[r2SCAN+rVV10] WTa5 (space group C2/m, #12): formation energy per atom = -0.04 eV per atom
[LDA] ilmenite-type NaNbO3 (space group R-3): calculated electronic band gap = 4.15 eV; vs measured: NaNbO3 (Pbcm): band gap = 3.4 eV (photoconductivity)
[r2SCAN+rVV10] Ca4CN4 (space group Pnma, #62): atomic volume = 15.4 Å³/atom
[r2SCAN+U] CrLiSi2O6 pyroxene(110) slab (space group C2/c, #15): ionisation energy = 6.26 eV
[r2SCAN+rVV10] Ga3SiCN3 (space group Pm, #6): net spin moment = 0.00 μB/atom
[r2SCAN] Al2CuAgS4(102) slab (space group I-42m, #121): ionisation energy = 5.70 eV
[r2SCAN+rVV10] thorium digermanide (ThGe2) (space group Cmmm, #65): net spin moment = 0.00 μB/atom
[r2SCAN, against HSE06's band edges] Al4C2SeS (space group I-4), Zn on Al's site: energy of the defect's acceptor level (E_VBM = 0) = 0.91 eV, ionisation energy of the defect's deepest level with respect to the closer band edge = 0.91 eV
[r2SCAN+rVV10] InHgCuTe3 (space group C222_1, #20): calculated electronic band gap = 0.11 eV
[r2SCAN] Ta5H3 (space group P1, #1): bulk elastic modulus = 213 GPa
[r2SCAN] ZrSc3N4 (space group Pm-3m, #221), neutral nitrogen vacancy defect (Vac(N)): net moment change per monovacancy (ΔM_vac) = 0.00 Bohr magnetons
[derived from HSE06, and from the study of self-trapping (r2SCAN, with the carrier's self-interaction removed), with any spin-orbit correction] WMg3N4 (space group Pmn2_1, #31): calculated band gap (including any spin-orbit correction) minus the self-trapped hole level depth = 4.20 eV